## zinc-blende GaSb (F4̄3m, #216), rhodium-for-gallium substitution (Rh_{Ga})
HSE06 hybrid DFT results
nearest-neighbour Rh–Sb distance, charge state 0: 2.51 angstrom
Rh dopant offset from the lattice site at q = 0: 0.25 angstrom
nearest-neighbour Rh–Sb distance, charge state -1: 2.52 angstrom
Rh dopant offset from the lattice site at q = -1: 0.17 angstrom